Calculated properties

With r²SCAN, we obtain for the point defect Ag_{Ti} (14-fold site) in ω-titanium (1 of 36 replaced) (remark: doubtful: the average over energy may be far from the value at the Fermi level itself, and can even change the other way) a density of states within about 0.4 eV of the Fermi level of 1.048 states/eV per atom.

Calculations on In3GaAl2N6 [C2] with GGA-PBEsol yield an energy of formation of -0.54 eV per atom.

With GGA-PBEsol, we obtain for Ta2NbWRu2 [Cmmm, orthorhombic] a lowest optical phonon at the zone centre (negative if imaginary) of 101.5 cm⁻¹.

Calculations on a 2D form of GaBNP [C2/m, monoclinic] (3L) with HSE06+D3 yield a cleavage energy of 0.35 J/m².

With SG4, we obtain for ordered TiAuAl0.75In0.25 [Imm2, orthorhombic] an energy of formation of -0.47 eV per atom.

Calculations on MnFe2(001) surface [Fmmm, orthorhombic] (17.9 Å thin film) with r²SCAN yield a calculated band gap of 0.00 eV.

Calculations on La2Au3Cu [Pmm2, orthorhombic] with HSE06 yield a density of states within about 0.4 eV of the Fermi level of 0.575 states/eV per atom.

With r2SCAN+D3(BJ), we obtain for the (10-10) surface of YSeF [P63/mmc] (3.5 Å film) an electron affinity of 3.35 eV.

With r²SCAN, we obtain for the point defect Pt_{i} (q = 0) in La6IrCoPt2 [R3, rhombohedral] (supercell of 30 atoms) a largest shift of a host atom of 0.630 Å.

With r2SCAN+D3(BJ)-ATM, we obtain for the (100) surface of Zr2Ag3 [P4/nmm] (3.5 Å film) a work function of 3.74 eV.

Calculations on TaMo6 [R-3, rhombohedral] with HSE06 (remark: doubtful: it includes the strain energy of another functional's geometry) yield an energy of formation of -0.06 eV per atom.

With optB86b-vdW, we obtain for a neutral Si vacancy in La2InSi2 [P4/mbm] (30-atom cell) a density of states within about 0.4 eV of the Fermi level of 0.504 states/eV per atom.

With HSE06, we obtain for the (11-20) surface of Hf6InN [R-3] (4.2 Å film) a density of states within about 0.2 eV of the Fermi level of 0.640 states/eV per atom.

Calculations on Al2NP [R3m, rhombohedral] with GGA-PBEsol yield an energy of formation of -0.70 eV per atom.

With HISS, we obtain for a 2D form of tetragonal H4NI (1-layer-thick film) an ionization potential of 7.74 eV.

Calculations on a 2D form of Hf2ZrNbS8 [Pm, monoclinic] (2L) with HSE06+D3(BJ) yield a density of states within about 0.2 eV of the Fermi level of 0.218 states/eV per atom.